1. NaSnPO5 in C2/c: DFT-r2SCAN (remark: doubtful) hole mass (harmonic mean over directions) 3.352 m_e
2. Ga5Al3AsSb7 in Pmm2, No. 25: DFT-r2SCAN hole mass (harmonic mean over directions) 0.118 m_e
3. Tl2NaLaF6 in I4/m: DFT (LDA) (remark: doubtful) hole mass (harmonic mean over directions) 2.409 m_e
4. SiF4 in C2/c, No. 15: HSE06+D3 (remark: doubtful) hole mass (harmonic mean over directions) 7.433 m_e
5. α-UCdO4: DFT-PBEsol hole mass (harmonic mean over directions) 1.305 m_e
6. InAl3P2SbAs in Cm, No. 8, biaxially strained by +2% in the (100) plane, cell otherwise fixed: DFT-r2SCAN hole mass (harmonic mean over directions) 0.243 m_e, energy relative to the unstrained cell 10.23 meV/atom, mean in-plane stress, positive in tension 3.232 GPa
7. YSiTe3 in P-31m, No. 162: DFT-PBEsol hole mass (harmonic mean over directions) 0.335 m_e
8. SrAl2ZrO6 in P4/mmm: DFT-PBEsol hole mass (harmonic mean over directions) 0.793 m_e
9. rocksalt AlN, under uniaxial strain of -1.5% in the [001] direction: WC hole mass (harmonic mean over directions) 0.601 m_e
10. YSb2O4Cl in P4/mmm, No. 123: r2SCAN+SOC hole mass (harmonic mean over directions) 0.723 m_e
11. Na2H2Te in C2/c, No. 15: HLE17 (remark: doubtful) hole mass (harmonic mean over directions) 1.502 m_e
12. Cs2InCl5 in P4/mmm, No. 123: DFT-r2SCAN (remark: doubtful) hole mass (harmonic mean over directions) 1.755 m_e